Calculated properties

| Compound | Space group | Theory | Result |
|---|---|---|---|
| SrPb3Cu2O6 | C2 | r2SCAN | average distance from Sr to its 7 nearest neighbors 2.613 Å; average distance from Pb to its 7 nearest neighbors 2.630 Å |
| ordered Ba0.25Sr0.75CuO2 | Cm | PBEsol | average distance from Sr to its 7 nearest neighbors 2.629 Å; average distance from Ba to its 7 nearest neighbors 2.670 Å |